AlCr2O6Sc (space group R3, no. 146), under uniaxial strain of +1.6% in the [0001] direction, other dimensions fixed
functional: GGA-PBEsol
net magnetic moment: 0.60 μB per atom

O12Ti2W3 (space group Pbcn, no. 60)
functional: r²SCAN+D3(BJ)-ATM
net magnetic moment: 0.12 μB per atom

CoAu3In2 (space group Cm)
functional: r²SCAN
net magnetic moment: 0.27 μB per atom

TlNiAlF6 (space group P312)
functional: PBEsol+U
net magnetic moment: 0.22 μB per atom

AlCuF6 (space group P-3, no. 147)
functional: GGA-PBEsol
remark: doubtful
net magnetic moment: 0.08 μB per atom

AuNi6Rh (space group P4/mmm, no. 123)
functional: DFT-LDA
net magnetic moment: 0.53 μB per atom

FeRu7 (space group Fm-3m, no. 225), in the TiRu7 lattice
functional: r²SCAN
net magnetic moment: 0.26 μB per atom

F6MnSr (space group P312, no. 149), in the CaMnF6 lattice
functional: vdW-DF-cx
net magnetic moment: 0.38 μB per atom

AgFeO6Ta (space group P312, no. 149), in the TaRuAgO6 lattice
functional: rMS-RPBEl
net magnetic moment: 0.27 μB per atom

CrF5Mg (space group C2/c, no. 15), 90° spin spiral
functional: GGA-PBEsol
net magnetic moment: 0.00 μB per atom

AlCo2Ge (space group Fm-3m, no. 225)
functional: WC
net magnetic moment: 0.29 μB per atom

CoFe4IrSi2 (space group P-4m2, no. 115)
functional: DFT-LDA
net magnetic moment: 1.13 μB per atom